Calculated properties

C30H36Br2N2O4 in P-1, at 0.5 GPa / HISS / calculated band gap 2.73 eV
NbAg3 intermetallic in Fm-3m / HSE06 hybrid DFT / calculated band gap 0.00 eV